Calculated properties

Task: estimate the DFT-PBEsol result for a (10-11) slab of Ta2W3Mo2 (film thickness ~11 Å, plane indexed on the ordered lattice, Al replacing the outermost Ta atoms).
Answer: mean nearest-neighbor separation 2.641 Å, thickness between the outermost atoms 10.45 Å and distance from a substituted site to the nearest host atom in the film 2.592 Å

Task: estimate the optPBE-vdW result for a 2D sheet of LuHCl in R-3m (layer count 3).
Answer: WF 3.35 eV